Simulation summary

bare Mo(110) versus α-cristobalite SiO2(101) with 4.9 Cl per nm², initial uptake of bis(ethylbenzene)molybdenum with no inhibitor, P_prec = 10 Pa by transition-state theory on rev-vdW-DF2//r2SCAN+rVV10 (no better than guessing on published processes) (remark: this method missed its lab check on sticking probabilities; first steps on ideal surfaces, not a film's selectivity; this approach missed its lab check on selectivity; uptake on Mo(110) may be too high; uptake on chlorinated cristobalite is rough) => log10 of the uptake rate on Mo(110) over that on chlorinated cristobalite (150 °C) 29.8, log10 of the uptake rate on Mo(110) over that on chlorinated cristobalite (250 °C) 25.0, log10 of the uptake rate on Mo(110) over that on chlorinated cristobalite (350 °C) 21.7